DFT results

## Dy5Tl3 (P63/mcm), (0001) surface
r2SCAN meta-GGA results
electron work function: 3.07 eV

## Y3ReC3 (Cmcm, no. 63), (010) facet
r2SCAN meta-GGA results
electron work function: 2.47 eV

## YHf2N3 (P-3m1, no. 164), (10-13) facet
r2SCAN meta-GGA results
electron work function: 2.46 eV

## Co4Pt (I4/m, no. 87), (101) facet
r2SCAN meta-GGA results
electron work function: 4.31 eV

## Sn4P3 (R-3m), (10-17) surface
DFT (PBEsol) results
electron work function: 4.17 eV

## Zr2Zn (I4/mmm, no. 139), (103) facet
r2SCAN meta-GGA results
electron work function: 4.18 eV

## TiP-type zirconium monoarsenide, (10-12) facet
r2SCAN meta-GGA results
electron work function: 3.32 eV

## PtIn (C2/m, no. 12), (11-1) facet
r2SCAN meta-GGA results
electron work function: 4.34 eV

## CuAl5 (P4/mmm, no. 123), (203) facet
r²SCAN+rVV10 results
electron work function: 4.21 eV

## Ti4O5 (I4/m, no. 87), (001) facet
DFT (PBEsol) results
electron work function: 2.26 eV

## Ir2Si (Pnma, no. 62), (001) facet
DFT-LDA results
electron work function: 5.31 eV

## Cu2CoO4 (Fd-3m, no. 227), (100) facet
r²SCAN+U+rVV10 results
electron work function: 6.05 eV

## Zr2AuBe2 (P4/mbm, no. 127), (211) facet
r2SCAN meta-GGA results
electron work function: 3.86 eV

## YSc2O4 (Cmmm, no. 65), (111) facet
r²SCAN+rVV10 results
electron work function: 2.89 eV

## ScNi2Si2 (I4/mmm, no. 139), (103) facet, non-spin-polarized
r2SCAN meta-GGA results
electron work function: 4.43 eV

## Ni5O8 (R-3m), (0001) surface
r2SCAN meta-GGA results
electron work function: 4.90 eV